We ran r2SCAN on Rh2SnTi (I4/mmm) and found that its volume is 16 Å³/atom.

When Hf5In (P-62m) is calculated with MACE-MPA-0 (machine-learned potential) (remark: without LO-TO splitting), the highest optical phonon frequency at Γ is 137 cm-1.

We ran r2SCAN+rVV10 on Al2As3Ga3Sb2 (Cm) and found that its harmonic mean of the directional hole effective masses is 0.161 m0.

When SrLaO4 (C2/m) is calculated with HSE06, the formation enthalpy is -2.2 eV atom⁻¹.